Simulation summary

| crystal | symmetry | functional | remark | mixing energy relative to Sc3Al2N5 and Sc3Ga2N5 in the Immm structure [meV per atom] |
|---|---|---|---|---|
| Sc3AlGaN5 | Imm2, #44 | PW91 | doubtful: it includes the strain energy of another functional's geometry | 4.279 |